Computed values

Crystal, System, Method, Remark, "Segregation energy per solute, mean, from its most favourable site in bulk Rh (negative if bound) [eV]"
C at the asymmetric 52.2° grain boundary (3 -4 0)/(2 -11 10) (Σ75) in fcc Rh, "lowest arrangement found, 5.54 solute atoms per nm²", r2SCAN meta-GGA, not checked against measurements; the solute changed the boundary's structure; a lower structure may exist, -0.70